Calculated properties

InGeCrF6 [P3, no. 143] (-1.5% uniaxial strain along [11-20]) was studied in TASK, where its magnetic moment equals 0.33 μB per atom.
Within revTPSS, V2MoFe intermetallic [Fm-3m, no. 225] (on the lattice of V2CrFe) is found to have a magnetic moment of 0.00 μB per atom.
Ru2Si3 (ruthenium silicide) [I4/mmm, no. 139] was studied in DFT-HSE06, where its magnetic moment equals 0.32 μB per atom.
Yb3LuCo8 intermetallic [P-4m2, no. 115] was studied in HISS, where its magnetic moment equals 0.91 μB per atom.
Within DFT (LDA), Mn2Mg2SiGe [Imma, no. 74] (remark: not the ground state) is found to have a magnetic moment of 0.82 μB per atom.
Fe4PdPt3 intermetallic [I4/mmm, no. 139] was studied in DFT (LDA), where its magnetic moment equals 1.61 μB per atom.
Within DFT-HSE06, FeTiF6 (iron titanium fluoride) [P-1, no. 2] (on the lattice of MnTiF6) is found to have a magnetic moment of 0.00 μB per atom.
rhombohedral NiF3 [R-3c, no. 167] was studied in DFT-PBEsol, where its magnetic moment equals 0.25 μB per atom.
Mo2Rh3Ni intermetallic [P-6m2, no. 187] was studied in DFT-PBEsol (remark: doubtful), where its magnetic moment equals 0.06 μB per atom.
MnRuPtAl [F-43m] was studied in mBEEF, where its magnetic moment equals 1.02 μB per atom.
CrPb2 intermetallic [I4/mmm, no. 139] was studied in DFT (LDA) (remark: not the ground state), where its magnetic moment equals 1.22 μB per atom.
RuTiAl intermetallic [I4mm, no. 107] was studied in DFT-r2SCAN, where its magnetic moment equals 0.32 μB per atom.
Sc2MnOs2Sn [P-3m1] was studied in PBEsol+SOC, where its magnetic moment equals 0.49 μB per atom.
AgCr4NiTe8 [F-43m] was studied in DFT (LDA), where its magnetic moment equals 0.74 μB per atom.
RhO2F6 [P-1, no. 2] (at 8 GPa) was studied in HSE06+D3(BJ), where its magnetic moment equals 0.11 μB per atom.
Within PBEsol+SOC, RuAlO4 (ruthenium aluminum oxide) [P21/c, no. 14] is found to have a magnetic moment of 0.11 μB per atom.
Within r²SCAN-L, KVF2Cl2 [P4/mmm] is found to have a magnetic moment of 0.33 μB per atom.
Within mBEEF, FeB (iron boride) [Cmcm, no. 63] (+2.4% biaxial strain in the (001) plane, other dimensions held) is found to have a magnetic moment of 0.98 μB per atom. When unstrained FeB (FeB type, Pnma) is measured, the saturation moment per atom is 0.56 μB (bulk magnetic measurements).
Within DFT-HSE06, FeIr3 intermetallic [R-3m, no. 166] is found to have a magnetic moment of 1.08 μB per atom.
D019 WCo3 [P63/mmc] (+3% biaxial strain in the (10-10) plane, other dimensions held) was studied in DFT-PBEsol, where its magnetic moment equals 0.23 μB per atom.
Within HSEsol, CoNi2Ga intermetallic [P4/mmm, no. 123] (-3% uniaxial strain along [001]) is found to have a magnetic moment of 0.55 μB per atom.
MnCo2Ga3 intermetallic [P4/mmm, no. 123] was studied in DFT-r2SCAN, where its magnetic moment equals 0.43 μB per atom.
Within DFT-HSE06, CrRu2Pb intermetallic [R-3m, no. 166] is found to have a magnetic moment of 0.00 μB per atom.
Within rMS-RPBEl, TiCu intermetallic [Pmma, no. 51] is found to have a magnetic moment of 0.43 μB per atom.
CaTiZnGa [F-43m] was studied in DFT-r2SCAN, where its magnetic moment equals 0.34 μB per atom.
Within DFT (LDA), Sr2CuI6 (strontium copper iodide) [C2/m, no. 12] is found to have a magnetic moment of 0.00 μB per atom.
CrSe (chromium selenide) [P63/mmc, no. 194] was studied in DFT-PBEsol, where its magnetic moment equals 1.65 μB per atom.
Within vdW-DF-cx, MnFe2Ga [Fm-3m] (on the lattice of MnFe2Si) is found to have a magnetic moment of 0.51 μB per atom.
Within M05-2X, MnInGaTe4 (manganese indium gallium telluride) [I-4, no. 82] (remark: not the ground state) is found to have a magnetic moment of 0.71 μB per atom.
Co2IrZn intermetallic [P4/mmm, no. 123] was studied in AM05, where its magnetic moment equals 0.98 μB per atom.
LiFe2IO6 [R3] (on the lattice of LiNi2IO6) was studied in DFT-HSE06, where its magnetic moment equals 0.00 μB per atom.
Within r²SCAN+rVV10, Mn2Ge2STe3 [R3m] (remark: not the ground state) is found to have a magnetic moment of 1.25 μB per atom.